Simulation summary

orthorhombic BiMoO4 in No. 63 was studied in r²SCAN, where its magnetic moment per atom equals 0.00 Bohr magnetons per atom.
Within r²SCAN, monoclinic Mg6Pt5Zn in No. 10 is found to have a magnetic moment per atom of 0.00 Bohr magnetons per atom.
monoclinic SSe2Tl2 in No. 14 was studied in r2SCAN+rVV10, where its magnetic moment per atom equals 0.00 Bohr magnetons per atom.
orthorhombic BaGeNi in No. 62 was studied in r²SCAN, where its magnetic moment per atom equals 0.00 Bohr magnetons per atom.
Within r2SCAN+U, monoclinic CaLaMgO6W in No. 7 is found to have a magnetic moment per atom of 0.10 Bohr magnetons per atom.
Within r2SCAN+rVV10, Ca2ZnBi2 in Cmc21 is found to have a magnetic moment per atom of 0.00 Bohr magnetons per atom.
Within r2SCANh, monoclinic Ag4Ga3O32S8Sc in No. 12 is found to have a magnetic moment per atom of 0.00 Bohr magnetons per atom.
Within r2SCAN+rVV10, Mn2NbS6 in R-3 (remark: the magnetic order is undecided) is found to have a magnetic moment per atom of 0.56 Bohr magnetons per atom.
Ca3RuO6 in P21/c was studied in r2SCAN+U (remark: the magnetic order is undecided), where its magnetic moment per atom equals 0.20 Bohr magnetons per atom.
CaAl2Si2-type BaCd2As2 in P-3m1 was studied in r2SCANh, where its magnetic moment per atom equals 0.00 Bohr magnetons per atom.
Within r2SCAN+U, monoclinic O6ScV2 in No. 12 (remark: the magnetic order is undecided) is found to have a magnetic moment per atom of 0.11 Bohr magnetons per atom.
tetragonal B2CuRh5Sc2 in No. 127 was studied in r²SCAN, where its magnetic moment per atom equals 0.00 Bohr magnetons per atom.
orthorhombic RbVO3 (rubidium metavanadate) in No. 57 was studied in r2SCAN+U, where its magnetic moment per atom equals 0.00 Bohr magnetons per atom.
orthorhombic BaMgNi2 in No. 51 was studied in r²SCAN (remark: the magnetic order is undecided), where its magnetic moment per atom equals 0.07 Bohr magnetons per atom.
Within r²SCAN, rhombohedral OTi4 in No. 148 is found to have a magnetic moment per atom of 0.00 Bohr magnetons per atom.
Within r²SCAN, tetragonal Sb3SiZr2 in No. 115 is found to have a magnetic moment per atom of 0.00 Bohr magnetons per atom.
Within r2SCANh, monoclinic CdHg2Te3 in No. 9 is found to have a magnetic moment per atom of 0.00 Bohr magnetons per atom.
Within r2SCAN+rVV10, tetragonal CdSnTe4Tl2 in No. 121 is found to have a magnetic moment per atom of 0.00 Bohr magnetons per atom.
trigonal Cu2GeS4Sr in No. 152 was studied in HSE, where its magnetic moment per atom equals 0.00 Bohr magnetons per atom.
Within r2SCAN+rVV10, monoclinic I4MnSn in No. 12 is found to have a magnetic moment per atom of 0.00 Bohr magnetons per atom.
CuMg31O32 in P4/mmm was studied in r2SCAN0 (remark: the magnetic order is undecided), where its magnetic moment per atom equals 0.02 Bohr magnetons per atom.
monoclinic ordered In0.9375Al0.0625Sb in No. 8 was studied in r2SCAN+rVV10, where its magnetic moment per atom equals 0.00 Bohr magnetons per atom.
tetragonal Bi3NSr5 in No. 140 was studied in r2SCAN+rVV10, where its magnetic moment per atom equals 0.00 Bohr magnetons per atom.
Within r2SCAN+rVV10, cubic Ge6O8Si in No. 216 is found to have a magnetic moment per atom of 0.00 Bohr magnetons per atom.